First-principles data

Sn4ZrGeS12 (C2/m)
functional: vdW-DF
theoretical band gap: 0.00 eV

LiI (lithium iodide) (Fm-3m), (110) facet, 8.4 Å thick layer
functional: GW (G0W0 from r²SCAN)
theoretical band gap: 6.53 eV
measured: bulk LiI (NaCl structure, Fm-3m): band gap 6.1 eV

trirutile-type nickel tantalate(100), 9.5 Å thick layer
functional: HSE12s
remark: doubtful: the k-points may have missed a band edge, or a crossing of bands
theoretical band gap: 4.67 eV

Y2NiGa (P4/mmm)
functional: BEEF-vdW
theoretical band gap: 0.00 eV

GaAl2As3 (Cmc21)
functional: LAK
theoretical band gap: 1.94 eV

Sc4AlInSi4 (P4/m)
functional: SCAN+rVV10
theoretical band gap: 0.00 eV

MgSbSe2Br(110) (C2/m), 11.3 Å thick layer
functional: DFT-HSE06
theoretical band gap: 2.26 eV

CoSeBr (C2/m), 2D slab, 1-layer slab
functional: HISS
theoretical band gap: 2.63 eV